| Compound | Symmetry | Case | Method | Remark | Result |
|---|---|---|---|---|---|
| bond scission of adsorbed BH2Cl that gives BHCl* and H* on tungsten (110) | - | - | r2SCAN+rVV10//rev-vdW-DF2 | not checked against measurements | energy of reaction with all species adsorbed separately -0.16 eV |
| the gas-phase protolysis Ir(EtCp)(chd) + HI → Ir(chd)I + EtCpH | - | EtCpH: 1-ethylcyclopentadiene, chd: 1,3-cyclohexadiene | ωB97M-V//ωB97X-D3(BJ) | - | κ_Eckart (highest TS, 100 °C) 1; κ_Eckart (highest TS, 200 °C) 1; κ_Eckart (highest TS, 300 °C) 1; κ_Eckart (highest TS, 400 °C) 1 |
| zinc-blende GaAs | - | Ga on the As site, charge -1, spin 1/2, about C3v symmetry, nucleus: As with 4 Ga at 2.45 to 2.46 Å, 4.1 Å from the atom with the most spin, mean of 3 alike | r2SCAN on HSE06 geometries | the isotropic part lacks core polarization; in a test radical the isotropic part was over 25% off the all-electron value | ⁷⁵As isotropic hfcc 43.1 MHz; ⁷⁵As anisotropic hyperfine constant b (A∥ = a + 2b) 16.6 MHz |
| NH adsorbed on hydroxylated monoclinic HfO2(-111), with 2.3 terminal OH and 2.3 bridging OH per nm² | - | coverage 0.76 per nm², intact | r2SCAN+rVV10 | - | q_ads (Bader, net) -0.38 e; adsorption-induced change in vacuum level, ΔE_vac -0.32 eV; absolute net spin population of the adsorbate from Hirshfeld analysis 0.00 Bohr magnetons |
| rutile TiO2 | - | (111) film strained 25% of the way to the lattice of IrO2, space group C2/m, the ideal rutile cell's axes a ≤ b | r2SCAN+rVV10 | not checked against measurements; its symmetry isn't settled; from finite fields, so perhaps 2-3% low | electronic contribution to the permittivity along a 6.35; high-frequency dielectric constant along b 6.35; c-axis electronic dielectric constant 7.60 |
| diamond cubic Si | Fd-3m | Te on Si's site next to a vacancy of Si, net spin 1 μB at charge +1 and 2 μB at charge 0 | r2SCAN | the spin is unsure; the carrier changes its orbital on the way; from an extrapolated curve; such barriers missed their lab check, and real ones can be far lower | classical electron-capture energy barrier from the crossing of the configuration-coordinate curves, initial charge +1 0.16 eV; classical thermal barrier for hole capture from the 1D configuration-coordinate model, starting charge state 0 0.04 eV |
| Al(Me-amd)(CH3) adsorbed on Ru(10-11) | - | Me-amd: N,N'-dimethylacetamidinate | rev-vdW-DF2 | - | total net Bader charge summed over the adsorbate atoms 0.39 e; work function change upon adsorption at one adsorbate per 0.93 nm² -1.12 eV; highest harmonic vibrational frequency of the adsorbate 3029 1/cm |
| one V atom on free-standing monolayer 1T-HfS2 with two S vacancies, one in each face and as close as they can be | - | - | RPBE on r2SCAN+rVV10 geometries | not checked against measurements | permeation barrier across the sheet, referenced to the landing site 1.74 eV |
| vacant O site near the boundary between non-crystalline Al2O3 and non-crystalline InGa3Zn2O8 | - | 2.3 Å into the amorphous InGa3Zn2O8 from interface 2, total charge +2, reaction: H in the O vacancy + H on a nearby anion → the vacancy + H2 | r2SCAN | one path at one site in one model; the H2 is bound to the site; the end is hardly a minimum; the reactants have a lower arrangement; not checked against measurements | reaction energy, ΔE 1.47 eV |
| monolayer PtSe2 on a polar monolayer of α-In2Se3-type Ga2S3 | - | 1×1 on 1×1 cells, the polar layer strained to fit, the polar layer's dipole towards PtSe2, which lies on its fourfold side | rev-vdW-DF2 | not checked against measurements | PtSe2 VBM with respect to the vacuum level below the polar layer -6.973 eV; conduction band discontinuity, Ec(PtSe2) − Ec(polar layer) -0.127 eV; PtSe2 conduction band edge position versus the vacuum level outside the polar layer's bottom surface -5.676 eV |
| the gas-phase dissociation CH3CF=CH2 → CH2=CF + CH3 | - | parent molecule: 2-fluoropropene | CCSD(T)//ωB97X-D3(BJ) | not checked against measurements | bond dissociation energy at 0 K 4.52 eV |
| the Lu adatom on Lu/Si-terminated CrB-type LuSi(001) | - | ideal cut | PBEsol | not checked against measurements; this ideal face wouldn't be stable in equilibrium | effective formation energy at 300 °C relative to the stoichiometric bulk crystal 1.52 eV |
| InGaZnO4 (amorphous, low density, 5.24 g/cm³) | - | Zn atom (bonded to 4 O; 2.44 Å from the defect) at interstitial H (charge -1; as a hydroxyl; nearest metals Zn at 2.4 Å, In at 2.7 Å, Zn at 2.8 Å, In at 2.9 Å and In at 2.9 Å) | LAK on r2SCAN geometries | such values missed their lab check; a learned potential made the glass; it may ionize in a larger cell; metals trap two of the electrons, and in HSE06 such forms are almost never as stable as charge +1 | ⁶⁷Zn quadrupole coupling constant (C_Q) 24.8 MHz |
| gaseous Co(iPr-amd)2 | - | from the crystal with space group C2/c, 2 formula units per primitive cell, an ordered model of a disordered crystal | r2SCAN on an unrelaxed geometry taken from a crystal | - | energy of the S = 1/2 state relative to the S = 3/2 state 87 kJ/mol; energy of the S = 5/2 state relative to the S = 3/2 state 340 kJ/mol |
| the gas-phase dissociation InH(OH2) → In(OH2) + H | - | - | ωB97M-V//ωB97X-D3(BJ) | not checked against measurements | bond dissociation energy at 0 K 2.63 eV |
| TiO2:Zn,Ta (rutile, 1 Zn_Ti + 2 Ta_Ti in 8 f.u.) | - | lowest arrangement found, stress-free, space group Imm2, the ideal rutile cell's axes a ≤ b | PBEsol on r2SCAN+rVV10 geometries | not checked against measurements | mean Z*aa(Zn) 2.57 e; average Born effective charge of Zn along the b axis 2.57 e; average Born effective charge of Zn along the c axis 2.88 e; mean Z*aa(O) -3.00 e; average Born effective charge of O along the b axis -3.00 e; average Born effective charge of O along the c axis -3.40 e |